At the r2SCAN on r2SCAN+rVV10 geometries level, a freestanding (001)-oriented HfO$_{2}$ thin film 2 cation layers thick, cut from the ferroelectric orthorhombic Pca2_1 phase (bare surfaces, in-plane lattice vectors optimized, as-cleaved areas, polar c-axis, faces assigned from the as-cleaved polarization) (remark: not checked against measurements; the film left that phase as it relaxed, and what it became depends on the search) shows an excess energy per surface area (mean of both faces, relative to the crystal) of 0.840 J/m², an energy relative to the bulk monoclinic (P21/c) phase of 748.7 meV per cation and a vacuum level at the polarization's positive face minus that at its negative face of 0.00 eV. According to r2SCAN, an O atom (bonded to 1 In and 3 Zn; 3.61 Å from the defect) at interstitial H (charge -1; as a hydroxyl; nearest metals In at 2.5 Å, In at 2.5 Å, In at 2.8 Å, Zn at 2.8 Å and In at 3.0 Å) in amorphous InGaZnO4 (cooled at 270 K/ps) (remark: such values missed their lab check; a learned potential made the glass; metals trap two of the electrons, and in HSE06 such forms are almost never as stable as charge +1) has a quadrupole coupling C_Q of ¹⁷O of 1.42 MHz and a field-gradient asymmetry η of 0.57. According to HISS, the $\mathrm{P_{O}}$ defect in quartz (silicon(IV) oxide) (P3$_{2}$21) (total magnetic moment 0 μB for q = +3 and 1 μB for q = +2) (remark: it has rearranged away from the named sites; one charge is never the lowest (negative U); a lower electronic state was found; an unsure charge correction; one vibration describes it poorly; such values missed their lab check) has a Huang Rhys factor (charge +3, from the geometry of charge +2) of 43, an effective phonon energy (charge +3, along the +3/+2 configuration coordinate) of 45 meV, a Huang Rhys factor (charge +2, from the geometry of charge +3) of 120, an effective phonon energy (charge +2, along the +3/+2 configuration coordinate) of 21 meV and an emission width at 0 K (electron capture at charge +3) of 0.60 eV. At the r2SCAN+rVV10 level, RuO4 adsorbed on clean Ru(0001) (lateral cell area: 1.01 nm²) (remark: a lower, reacted state exists) shows a shortest distance from the molecule's O to the surface's Ru of 2.13 Å, an elongation of the molecule's most stretched Ru-O bond on adsorption of 17 % and a net Bader charge of the adsorbed molecule of -1.90 e. According to transition-state theory on rev-vdW-DF2//r2SCAN+rVV10, the etch step (*Si)2(*SiF)SiF + ClF(g) → (*Si)(*SiF)SiF2 + *SiCl (ClF breaking the Si-Si back bond) on (2×1)-reconstructed Si(100) surface with each dimer atom capped by a single F (periodic slab with a lateral area of 1.18 nm²) (remark: r2SCAN+rVV10 missed its lab check on barriers; a lower path may exist) has a log10 of the rate of crossing the barrier in s⁻¹ (from the gas at 1 Torr, per free site, 25 °C) of 2.7, a log10 of the rate of crossing the barrier in s⁻¹ (from the gas at 1 Torr, per free site, 250 °C) of 2.8, a log10 of the rate of crossing the barrier in s⁻¹ (from the gas at 1 Torr, per free site, 600 °C) of 3.0, a log10 of the rate constant of crossing the barrier in s⁻¹ (from the adsorbed state, 25 °C) of 8.9, a log10 of the rate constant of crossing the barrier in s⁻¹ (from the adsorbed state, 250 °C) of 10.6 and a log10 of the rate constant of crossing the barrier in s⁻¹ (from the adsorbed state, 600 °C) of 11.5. According to HSE06, the $\mathrm{N_{O}}$ defect in magnesium monoxide (MgO) (ground-state structure at each charge state q) (remark: not checked against measurements) has a relaxation volume (charge +1, Fermi level at the valence band top) of 4.4 Å³ and a relaxation volume (charge +1, Fermi level at the conduction band bottom) of 14.8 Å³. At the PBE0-D3(BJ)/SMD//B3LYP-D4 level, the reaction of SiH$_{3}$-Cl with F⁻ in water that breaks the Si–Cl bond (3 extra explicit H2O, [etchant] = 1 M, associative pathway) (remark: this method missed its lab check) shows a Gibbs energy of the reactant complex relative to the separated reactants (25 °C) of 31.0 kJ/mol, a Gibbs energy of the intermediate relative to the separated reactants (adduct, 25 °C) of -23.2 kJ/mol and a Gibbs energy of the product complex relative to the separated reactants (25 °C) of -31.7 kJ/mol. At the ωB97M-V//ωB97X-D3(BJ) level, gaseous Ga(allyl) (name: (allyl)gallium) (remark: not checked against measurements) shows a vertical ionization energy of 7.88 eV and an adiabatic ionization energy of 7.25 eV. At the RPBE ΔSCF on r2SCAN+rVV10 geometries level, an I atom (bonded to Ti of the surface; one of 2 alike) of reacted SiH2I2 (split into SiH2 (on Si and Ti) and 2 × I (on Ti)) on clean (001)-oriented C54 TiSi$_{2}$ surface (areal coverage of 0.64 per square nanometer) (remark: not checked against measurements; the thin slab distorts; the surface is metastable, as it has a lower form; other products may be lower) shows a core-level I 3d5/2 binding-energy shift (relative to I bonded to Si in gaseous SiH2I2, after adding the adsorbate-free surface's work function) of -3.90 eV. At the RPBE on rescaled rev-vdW-DF2 geometries level, Ta_Rh in RhAl(110) (Al/Rh-terminated, site depth 4.3 Å) (remark: the same calculation in rev-vdW-DF2 missed its lab check on pure metals) shows a substitution energy (Ta taken from solid Ta, Rh returned to solid Rh) of 3.43 eV. According to PW6B95-D3(BJ)//ωB97X-D3(BJ), gas-phase ligand exchange between SiHCl$_{3}$ and TiCl$_{4}$ to form SiCl$_{4}$ and TiHCl$_{3}$ (remark: not checked against measurements) has an activation enthalpy at 298 K (from separated reactants, singlet path) of 115.6 kJ/mol. At the RPBE//rev-vdW-DF2 level, CH$_{3}$C(CH$_{3}$)NH on Mo(110) (remark: the same calculation in rev-vdW-DF2 missed its lab check) shows an adsorption energy (negative if bound) of -0.82 eV and a formation energy (against CH4(g), NH3(g) and H2(g)) of 2.66 eV. At the RPBE level, Rh(111)-supported Ir6 cluster (adsorption only, no surface reaction) (remark: the same calculation in r2SCAN+rVV10 missed its lab check; a larger cell may hold a lower, longer shape) shows an energy of the heaped or upright form less the flat-lying form of 0.95 eV. At the harmonic transition-state theory on r2SCAN+rVV10//rev-vdW-DF2 level, the reaction WO$_{2}$Cl$_{2}$* + B* → WO$_{2}$Cl* + BCl* on the W(110) surface (remark: the same calculation in rev-vdW-DF2 missed its lab check on barriers; a pose with a barely broken bond is lower) shows a log10 of the forward rate constant in s⁻¹ (200 °C, per site at unit coverages) of 6.1, a log10 of the forward rate constant in s⁻¹ (300 °C, per site at unit coverages) of 7.2 and a log10 of the forward rate constant in s⁻¹ (400 °C, per site at unit coverages) of 8.1. According to r2SCAN+rVV10, the reaction HF(g) → HF(surface, split or whole) on hydroxylated rutile SnO2(110), with 4.7 terminal OH and 4.7 bridging OH per nm², after adsorbing 4.7 HF per nm² (lateral cell area of 1.29 nm²) (remark: not checked against measurements; sensitive to the slab's thickness) has a mean reaction energy (from zero up to this coverage) of -1.10 eV and a mean reaction energy (from 3.1 per nm² up to this coverage) of -1.17 eV. According to LAK on r2SCAN geometries, the P63mc phase of ZnO incorporating 2.6×10²¹ Al atoms per cm³ in place of 6.25% of its Zn atoms (neutral dopants on a regular lattice, r2SCAN cell of the dopant-free crystal, SOC off) (remark: the same calculation in HSE06 missed its lab check) has an optical effective mass along c (undoped host with as many electrons in rigid bands) of 0.567 m_e and an optical effective mass perpendicular to c (undoped host with as many electrons in rigid bands) of 0.586 m_e.